[r2SCAN+rVV10 with HSE06 band edges] Fm-3m Al(100) on P4/nmm BiOF(001) (remark: this method failed a lab check: a barrier's change between two metals on one substrate): φBn = 0.188 eV, φBp = 4.02 eV
[r2SCAN+rVV10 with HSE06 band edges] niobium nitride (100) (Fm-3m) deposited on gallium(III) selenide (010) (Cc) (remark: this method failed a lab check: a barrier's change between two metals on one substrate): φBn = 1.13 eV, φBp = 0.927 eV
[r2SCAN with HSE06 band edges] lanthanum in contact with zinc sulfide (110) (remark: this method failed a lab check: a barrier's change between two contacts on one III–V crystal; this method failed a lab check: a barrier's change between two nitrides or other such compounds on Si or Ge): φBn = 0.827 eV, φBp = 2.53 eV
[r2SCAN with HSE06 band edges] Ta on Si(001): φBn = 0.366 eV, φBp = 0.753 eV; vs measured: Ta on Si: Schottky barrier for electrons = 0.58 eV (n-type Si)
[r2SCAN+rVV10 with HSE06 band edges] Ta2Se(001) (P4/nmm) deposited on nickel tungstate (010) (P2/c) (remark: this method failed a lab check: a barrier's change between two metals on one substrate): φBn = 1.04 eV, φBp = 2.85 eV
[r2SCAN+rVV10 with HSE06 band edges] monolayer BiOI on Td-WTe2 (remark: this method failed a lab check: a barrier's change between two contacts, against spectra): φBn = -0.0273 eV, φBp = 2.08 eV
[r2SCAN+rVV10 with HSE06 band edges] titanium monoxide (001) (C2/m) deposited on bismuth tantalate (010) (Pnna) (remark: this method failed a lab check: a barrier's change between two metals on one substrate): φBn = 0.904 eV, φBp = 3.31 eV
[r2SCAN+rVV10 with HSE06 band edges] yttrium antimonide (100) (Fm-3m) deposited on zinc tin antimonide (100) (I-42d) (remark: this method failed a lab check: a barrier's change between two metals on one substrate): φBn = 0.509 eV, φBp = -0.147 eV
[r2SCAN+rVV10 with HSE06 band edges] Fd-3m LuRh2(110) on Fd-3m La2Hf2O7(110) (remark: this method failed a lab check: a barrier's change between two metals on one substrate): φBn = 2.17 eV, φBp = 3.74 eV
[r2SCAN+rVV10 with HSE06 band edges] 1L-ZrSe2 contacted by niobium disulfide (remark: this method failed a lab check: a barrier's change between two contacts, against spectra): φBn = 1.03 eV, φBp = 0.0142 eV
[r2SCAN+rVV10 with HSE06 band edges] film of zinc(0001) on tetragonal zirconia-structured hafnium oxide (101): φBn = 1.91 eV
[r2SCAN+rVV10 with HSE06 band edges] Fm-3m Au(110) on I23 Bi12GeO20(110) (remark: this method failed a lab check: a barrier's change between two metals on one substrate): φBn = 0.956 eV, φBp = 2.41 eV
[r2SCAN+rVV10 with HSE06 band edges] Fm-3m Au(110) on P63/mmc LiO(10-10) (remark: this method failed a lab check: a barrier's change between two metals on one substrate): φBn = 3.06 eV, φBp = 1.30 eV
[r2SCAN+rVV10 with HSE06 band edges] Pm-3m LaB6(111) on Pnma Tl2BeF4(100) (remark: this method failed a lab check: a barrier's change between two metals on one substrate): φBn = 1.38 eV, φBp = 3.69 eV
[r2SCAN+rVV10 with HSE06 band edges] P63/mmc Sr(0001) on I-42d SiO2(110) (remark: this method failed a lab check: a barrier's change between two metals on one substrate): φBn = 1.39 eV, φBp = 6.44 eV
[r2SCAN+rVV10 with HSE06 band edges] ScPt(110) (Pm-3m) deposited on barium orthostannate (001) (I4/mmm) (remark: this method failed a lab check: a barrier's change between two metals on one substrate): φBn = 0.419 eV, φBp = 4.00 eV
[r2SCAN with HSE06 band edges] rhodium in contact with gallium phosphide (110) (remark: this method failed a lab check: a barrier's change between two contacts on one III–V crystal; this method failed a lab check: a barrier's change between two nitrides or other such compounds on Si or Ge): φBn = 1.35 eV, φBp = 0.884 eV
[r2SCAN+rVV10 with HSE06 band edges] cadmium(0001) (P63/mmc) deposited on yttrium oxide (110) (Ia-3) (remark: this method failed a lab check: a barrier's change between two metals on one substrate): φBn = 2.10 eV, φBp = 3.58 eV
[r2SCAN+rVV10 with HSE06 band edges] tungsten mononitride (10-10) (P-6m2) deposited on antimony selenide (100) (Pnma) (remark: this method failed a lab check: a barrier's change between two metals on one substrate): φBn = 0.568 eV, φBp = 0.773 eV
[r2SCAN+rVV10 with HSE06 band edges] film of bismuth(0001) on polar orthorhombic hafnia-structured zirconia(100): φBn = 1.65 eV
[r2SCAN+rVV10 with HSE06 band edges] Fm-3m Ca(100) on P63/mmc WS2(0001) (remark: this method failed a lab check: a barrier's change between two metals on one substrate): φBn = 0.489 eV, φBp = 1.01 eV
[r2SCAN+rVV10 with HSE06 band edges] film of iridium(111) on magnesium oxide (001): φBn = 4.20 eV
[r2SCAN+rVV10 with HSE06 band edges] molybdenum ditelluride (001) (P21/m) deposited on Ca3BiN(110) (Pm-3m) (remark: this method failed a lab check: a barrier's change between two metals on one substrate): φBn = 1.15 eV
[r2SCAN+rVV10 with HSE06 band edges] Pt5Se4(001) (P21/c) deposited on gallium nitride (100) (F-43m), coincidence cell 2 (remark: this method failed a lab check: a barrier's change between two metals on one substrate): φBn = 1.35 eV, φBp = 1.65 eV
[r2SCAN+rVV10 with HSE06 band edges] trinickel phosphide (110) (I-4) deposited on germanium(100) (Fd-3m) (remark: this method failed a lab check: a barrier's change between two metals on one substrate): φBn = 0.807 eV, φBp = -0.136 eV
[r2SCAN+rVV10 with HSE06 band edges] YCu5(10-10) (P6/mmm) deposited on Ag2BaGeS4(110) (I-42m) (remark: this method failed a lab check: a barrier's change between two metals on one substrate): φBn = 0.0149 eV, φBp = 1.61 eV
[r2SCAN+rVV10 with HSE06 band edges] aluminum(100) (Fm-3m) deposited on krypton difluoride (112) (I4/mmm) (remark: this method failed a lab check: a barrier's change between two metals on one substrate): φBn = 0.377 eV, φBp = 4.27 eV
[r2SCAN+rVV10 with HSE06 band edges] titanium nitride (100) (Fm-3m) deposited on Ge2As2Te5(0001) (P-3m1) (remark: this method failed a lab check: a barrier's change between two metals on one substrate): φBn = -0.121 eV, φBp = 0.572 eV
[r2SCAN+rVV10 with HSE06 band edges] HfW2(111) (Fd-3m) deposited on MgPSe3(0001) (R-3) (remark: this method failed a lab check: a barrier's change between two metals on one substrate): φBn = 1.05 eV, φBp = 1.95 eV
[r2SCAN with HSE06 band edges] Sc3Si5 on Ge(110): φBn = 0.263 eV, φBp = 0.389 eV
[r2SCAN+rVV10 with HSE06 band edges] C2/m Ni3Sn4(20-1) on P-3m1 PtS2(0001) (remark: this method failed a lab check: a barrier's change between two metals on one substrate): φBn = 0.536 eV, φBp = 0.664 eV
[r2SCAN+rVV10 with HSE06 band edges] PtCoO2(0001) (R-3m) deposited on potassium arsenide (0001) (P63/mmc) (remark: this method failed a lab check: a barrier's change between two metals on one substrate): φBn = 0.382 eV, φBp = 0.346 eV